Calculated properties

sulfohalite (Na6S2O8FCl)
functional: HSE
calculated bandgap: 6.68 eV

rock-salt KCl (Fm-3m), at 1 GPa
functional: GW (G0W0@LDA)
calculated bandgap: 8.26 eV
experimental value: KCl (Fm-3m) at ambient pressure: band gap 8.4 eV (direct)